| formula | symmetry | case | theory | remark | E_f [eV] |
|---|---|---|---|---|---|
| Ra₂ZnBi₂ | #15 | neutral Zn self-interstitial, 30-atom cell, chemical potentials of the pure elements | vdW-DF2 | doubtful: it includes the strain energy of another functional's geometry | 0.82 |
| Sn₂SSe | #160 | neutral Sn vacancy (next to 3 S), 28-atom cell, chemical potentials of the pure elements | LDA | doubtful: it includes the strain energy of another functional's geometry | 0.93 |
| CaMgIn | I4/mmm | neutral H interstitial, 30-atom cell, from the pure elements | HSE06 | doubtful: it includes the strain energy of another functional's geometry | -0.19 |
| CoCu₃In₆ | #156 | neutral Co self-interstitial, 30-atom cell, chemical potentials of the pure elements | MACE-MPA-0 (machine-learned potential) | - | 0.82 |
| Sr₂RhCoSi₂ | #115 | neutral Sr vacancy, 24-atom cell, chemical potentials of the pure elements | r2SCAN | - | 2.56 |
| CsMg₂Zn₂As₃ | #115 | neutral Cs self-interstitial, 32-atom cell, chemical potentials of the pure elements | GAM | doubtful: it includes the strain energy of another functional's geometry | 5.67 |
| Zr₂S₃ | #163 | neutral Zr self-interstitial, Zr-rich limit, 40-atom supercell | HSE06 | doubtful: it includes the strain energy of another functional's geometry | -0.56 |
| Al₄N₂PAs | #160 | neutral As-on-Al antisite defect (site 4 of 4), 32-atom cell, chemical potentials of the pure elements | PBEsol | - | 3.09 |
| V₂Al | #139 | neutral vanadium-on-Al antisite defect, Al-rich limit, 27-atom supercell | r2SCAN | - | 1.09 |
| MgCd4SeTe4 | Cm | neutral Cd vacancy (site 2 of 4), 30-atom cell, from the pure elements | r2SCAN | doubtful | 3.26 |
| InGa4AlSb6 | Pm | neutral Ga-on-Sb antisite (site 5 of 6), 24-atom cell, from the pure elements | AM05 | doubtful: it includes the strain energy of another functional's geometry | 1.12 |
| Zn₄S₂SeTe | #82 | neutral S-on-Se antisite defect, 32-atom cell, chemical potentials of the pure elements | optB88-vdW | doubtful: it includes the strain energy of another functional's geometry | -0.59 |